When a surface Al atom (bonded to 5 O, and to O of the adsorbate; 1.9 Å below the adsorbate-free surface's top heavy atom) beside intact adsorbed MeSO3H on amorphous Al2O3 with 7.2 OH per nm² (coverage 0.90 per nm²) is calculated with HSE06 ΔSCF on r2SCAN+rVV10 geometries (remark: its lab check passed, but had no case like this; one small patch, and a learned potential made the glass; the surface is metastable, as it has a lower form; at best metastable, as a reacted form is lower), the Al 2p3/2 core-level shift with respect to the substrate line is 0.93 eV.